low-cristobalite SiO₂(101) carrying 4.9 single (Q³) SiOH groups per 100 Å², reaction O-SiH3* + HCOOH → O-SiH2(O2CH)* + H2 (co-reactant's ligand exchange; following O-H* + SiH3(NiPr2) → O-SiH3* + HNiPr2; the grafted Si is bonded to one O of the surface), in-plane supercell area of 1.63 nm²; transition-state theory on r2SCAN+rVV10 (remark: this method missed its lab check on barriers); log10 of the barrier-crossing rate in s⁻¹ per vacant site from the gas phase at 100 °C and 1 Torr -5.1; log10 of the barrier-crossing rate in s⁻¹ per vacant site from the gas phase at 200 °C and 1 Torr -4.1; log10 of the barrier-crossing rate in s⁻¹ per vacant site from the gas phase at 300 °C and 1 Torr -3.3; log10 of the barrier-crossing rate in s⁻¹ per vacant site from the gas phase at 400 °C and 1 Torr -2.8; log10(k/s⁻¹) from the adsorbed state at 100 °C -3.5; log10(k/s⁻¹) from the adsorbed state at 200 °C -0.4
molybdenum carbide Mo₂C (Pbcn), Mgᵢ migration, b > c > a; optB86b-vdW on r2SCAN geometries (remark: not checked against measurements); diffusion barrier along [001] 0.84 eV; migration energy for three-dimensional diffusion 1.87 eV; transition-state solution energy of Mg, highest saddle, vs. elemental bulk Mg 6.32 eV
cleavage of the Si-H bond of SiH(GeH₃)₂-H (a cluster model of SiGe) by HF with H₃O⁺ in aqueous solution, direct mechanism with no adduct intermediate, 3 additional explicit waters, preformed etchant complex at 1 mol/L; B3LYP-D4/C-PCM (remark: this method missed its lab check); free energy difference at 25 °C between the two points that fix the ωB97M-V barrier (upper minus lower) 114.3 kJ/mol
InN:Ge (P6₃mc) with [Ge] = 4.5×10²⁰ cm⁻³ (1.39% of In sites), periodic neutral impurities, r2SCAN lattice of the undoped host, spin-orbit coupling neglected; TASK on r2SCAN geometries (remark: the same calculation in HSE06 missed its lab check); calculated band-gap change ΔEg for jellium electron doping of the pure host to the same carrier concentration -0.024 eV; optical band gap widening (undoped host, same electron concentration, jellium background) 1.263 eV; optical effective mass for the same electron doping modelled by a uniform neutralising background instead of dopants 0.307 m_e; intraband plasma frequency of the pure host at equal electron doping with a homogeneous neutralizing background 1.41 eV
zinc-blende CdTe (F-43m), Ag on Cd's site next to Cl on Te's site, charge 0, C3v symmetry, atom: the defect's Cl, with 3 Cd as neighbours; r2SCAN meta-GGA; highest local vibrational mode (LVM) frequency with only this atom allowed to move 135 1/cm; single-atom vibrational frequency along the axis of intermediate stiffness with all other atoms frozen 133 1/cm; Einstein wavenumber along the softest principal axis (all other atoms fixed) 93 1/cm; highest local vibrational mode (LVM) frequency with only this atom allowed to move (64-site supercell, single-k-point sampling) 136 1/cm
hafnium oxide HfO₂ (Pca2₁), vacancy-scandium pair (Va_{O}–Sc_{Hf}), charge +2, spin 1/2, on the O site with 3 Hf at a mean 2.10 Å, about C1 symmetry, nucleus: Hf with 7 O at 2.03 to 2.24 Å, 2.24 Å from the atom with the most spin; PBEsol on HSE06 geometries (remark: the electron may be partly the host's own); net spin within the atom's Voronoi cell -0.009 electrons
a-GaZnO (Ga:Zn = 1:1), Ga atom (with a share of the trapped electrons; neighbours O at 1.93, 1.93 and 1.96 Å; nearest metal Zn at 2.38 Å; 4.32 Å from the defect) at interstitial H (charge -1; as a hydroxyl; nearest metals Ga at 2.3 Å, Zn at 2.4 Å, Zn at 2.6 Å, Zn at 2.7 Å and Zn at 2.9 Å); LAK ΔSCF on r2SCAN geometries (remark: not checked against measurements; a learned potential made the glass; metals trap two of the electrons; without the cell's charged background, about 0.2 eV higher per unit of positive charge); Ga 2p chemical shift in binding energy, referenced to the average of all Ga sites in the defect-free film -0.51 eV
Ir(100) with adsorbed N₂; optB88-vdW//rev-vdW-DF2 (remark: the same calculation in rev-vdW-DF2 missed its lab check on binding energies); harmonic free energy of adsorption at 10 Pa and 200 °C 0.41 eV; harmonic free energy of adsorption at 10 Pa and 300 °C 0.63 eV; harmonic free energy of adsorption at 10 Pa and 400 °C 0.85 eV
insertion reaction GeH₄ + SiF₂ → GeH₃SiHF₂ in the gas phase; r2SCAN-D4//ωB97X-D3(BJ) (remark: the same calculation in ωB97M-V missed its lab check on activation energies); singlet TS enthalpy relative to isolated reactants (T = 298 K) 101.7 kJ/mol
clean α-Al₂O₃(11̄02) surface, etch step CF3I(g) → CF3 (on 1 Al and 1 O) + I (on 2 Al) (CF3I breaking its C-I bond), simulation cell of 1.22 nm²; r2SCAN+rVV10; slab HOMO energy vs. vacuum before the reaction step -6.57 eV; E_LUMO − E_vac of the slab before reaction -1.81 eV; difference in outward supercell dipole between the transition state and the starting surface (TS minus surface) -0.14 e Å
single Cu adatom on a (1×1) Cu monolayer on Pt(111); DFT (PBEsol) (remark: not checked against measurements; the added element's arrangement is assumed); lowest hopping diffusion barrier 0.061 eV; adatom–substrate atom exchange barrier 0.298 eV
SiC (P6₃mc), tantalum on the silicon sublattice at a threading edge dislocation with b = 1/3⟨11-20⟩, polytype 4H, 1/3⟨11-20⟩(11̄00) slip system, ξ = [0001], minimum-energy core among those found, linear defect density of 1 per 10.1 Å; dielectric-dependent r2SCAN hybrid on r2SCAN geometries (remark: the same calculation in r2SCAN missed its lab check in Si; may not be converged with the cell's size; a better reconstructed core would probably bind less); binding energy to the dislocation (positive = attractive) for a mid-gap Fermi level, charge state 0 at the core and +1 in the bulk 3.58 eV
a-InZnO (In:Zn = 1:3), O atom (bonded to 4 Zn; 4.00 Å from the defect) at two interstitial H from a split H2 (charge 0; as one H on metal and a hydroxyl; the metals nearest to either H are Zn at 1.6 Å, Zn at 2.3 Å, Zn at 2.4 Å, Zn at 2.4 Å and Zn at 2.6 Å); HSE06 on r2SCAN geometries (remark: such values missed their lab check; a learned potential made the glass); C_Q (e²qQ/h) of ¹⁷O -1.86 MHz
a-GaZnO (Ga:Zn = 1:5), O atom (bonded to 3 Zn; 3.91 Å from the defect) at an O vacancy holding one H (charge +1; as H on metal; the missing O was bonded to 1 Ga and 2 Zn; nearest metals Ga at 1.8 Å, Zn at 1.9 Å, Zn at 2.4 Å, Zn at 3.3 Å and Zn at 3.6 Å); LAK on r2SCAN geometries (remark: such values missed their lab check; a learned potential made the glass); C_Q (e²qQ/h) of ¹⁷O 4.27 MHz
Ga segregant at the O-terminated Mo(110)/SiO₂(0001) coincidence interface (SiO₂ as α-quartz), Γ = 1/1.19 atoms/nm², 17:6 interface supercell, twisted by 4.7°, SiO₂ lattice strained -0.9% and -4.3%; r2SCAN meta-GGA (remark: this method missed its lab check; an idealized interface, with no sites tried inside the SiO2; the partner has distorted; the conductor would break within itself first; the fracture surfaces are metastable; the bare oxygen-rich face may have a lower form); Rice-Wang strengthening energy per solute atom (positive = strengthening, negative = embrittling), solute remaining on the Mo surface -2.08 eV; ΔW_sep per unit area, solute staying with the Mo slab on separation -0.28 J/m2
HCOOH* → HCOO* + H* on Ru(101̄5) precovered with 8.9 CO/nm², in-plane cell area 1.35 nm²; rev-vdW-DF2 (remark: the search may have missed a lower arrangement of the layer); transition-state O–H bond length for the bond being broken 1.19 Å; TS imaginary mode frequency with a frozen slab (absolute value) 946 1/cm; net atomic Bader charges summed over the adsorbate in the transition state -0.17 e; ZPE correction to the forward barrier -0.21 eV
the reaction SiCl4* → SiCl3* + Cl* on Si-terminated IrSi(011) (axes b < a < c) precovered with 10.2 P per nm², 1.57 nm² cell; RPBE//rev-vdW-DF2 (remark: DFT didn't follow the whole path; the reactant is unbound in this method, so this means little); activation energy from the adsorbed reactant 1.12 eV
reaction MoCp(CO)2(NO)* → MoCp(CO)2* + NO* on Mo(110) precovered with 6.8 O per nm², in-plane cell area 1.75 nm²; harmonic transition-state theory on r2SCAN+rVV10//rev-vdW-DF2 (remark: the same calculation in rev-vdW-DF2 missed its lab check on clean surfaces' barriers; an adsorbed state may be short-lived; only an estimate, as no saddle converged; may be too fast, as any rise to the separated fragments isn't counted); log10 of the forward rate coefficient in s⁻¹ at 200 °C 3.5; log10 of the forward rate coefficient in s⁻¹ at 300 °C 5.2; log10 of the forward rate coefficient in s⁻¹ at 400 °C 6.4
Ge-doped AlN (P63mc, 2.78% of Al sites substituted, 1.3×10²¹ cm⁻³), periodic neutral impurities, r2SCAN lattice of the undoped host, spin-orbit coupling neglected; HSE06 on r2SCAN geometries (remark: not checked against measurements; one dopant per cell can't show mixed charge states); number of free charge carriers in the host bands per impurity atom 0.00
Ni/Rh(100) (single adatom); transition-state theory on PBEsol with r2SCAN+rVV10's prefactor (remark: the same calculation in r2SCAN+rVV10 missed its lab check on barriers; the prefactor is assumed, and may be tenfold off); rate per path of the adatom exchange mechanism with a surface-layer atom at 25 °C 4.4e-11 s⁻¹; rate per path of the adatom exchange mechanism with a surface-layer atom at 100 °C 1.8e-06 s⁻¹; rate per path of the adatom exchange mechanism with a surface-layer atom at 250 °C 0.33 s⁻¹; rate per path of the adatom exchange mechanism with a surface-layer atom at 400 °C 270 s⁻¹
bare amorphous InGaZnO4, one impact of a neutral 15 eV Ar atom, incident along the normal, aimed at a point 0.1 Å from the highest In atom, on a line that passes 1.69 Å from O at the top and 0.10 Å from In 1.2 Å below the top, slab at 0 K, depths below the host's highest atom, negative above it; r2SCAN molecular dynamics (remark: one trajectory, not a mean; a learned potential made the glass); nearest-neighbor distance dNN of the projectile at 1.3 fs 3.39 Å; nearest-neighbor distance dNN of the projectile at 8.9 fs 2.85 Å; nearest-neighbor distance dNN of the projectile at 16.6 fs 2.38 Å; nearest-neighbor distance dNN of the projectile at 24.6 fs 2.09 Å; nearest-neighbor distance dNN of the projectile at 34.4 fs 1.73 Å; nearest-neighbor distance dNN of the projectile at 38.1 fs 1.81 Å
H-covered InN(0001), reaction SiH2(g) + H* → SiH3* (insertion in a surface bond) at a surface In atom, H on three top atoms in four, 1.30 nm² cell; HSE06-D3(BJ)//r2SCAN+rVV10 (remark: not checked against measurements; a structure isn't fully relaxed; the path's product lies well above the lowest); overall reaction energy, from the separated reactants to the product -2.19 eV
Ru(PF₃)* on CsCl-structured RuSi(110), Ru/Si-terminated, precovered with 14.4 Si nm⁻², in-plane cell area 0.97 nm²; optB88-vdW//rev-vdW-DF2 (remark: the same calculation in rev-vdW-DF2 missed its lab check on clean surfaces; an adsorbed state may be short-lived); reaction energy to form it from solid ruthenium and gaseous HF, PH₃ and H₂ -3.64 eV; adsorption energy relative to that on the clean surface (positive = destabilized) -2.20 eV
a Ge vacancy near the interface of HfO2/SiO2 on Si0.5Ge0.5(001) strained to Si, 1.7 Å into the Si0.5Ge0.5 from interface 1, the upper (001) face of Si0.5Ge0.5 against SiO2, at a site bonded to 4 Si; HISS (remark: one site in one model; one charge is only metastable; a nearby site is lower; a lower state of another sort isn't counted; includes a wider rearrangement of the stack; not converged with the cell's size; the same calculation in HSE06 missed its lab check); ε(-1/-2) − E_VBM, Si₀.₅Ge₀.₅ 1.00 eV